First-principles data

[r2SCAN+D3(BJ)-ATM] cinnabar-type HgO (remark: without LO-TO splitting): top zone-centre optical mode = 594 cm⁻¹
[PBE+D3(BJ)] ordered Hg0.5Zn0.5S (P3m1), +1% biaxial strain in the (10-10) plane, other dimensions held: lowest zone-centre optic mode frequency (negative when imaginary) = 28.80 cm⁻¹
[HSE] Ge2SbScSe5, 2D sheet: calculated minimum direct band gap = 0.957 eV
[DFT-LDA] SrLiSn (P6_3/mmc): average DOS within approximately ±0.4 eV of the Fermi level = 0.226 states/eV per atom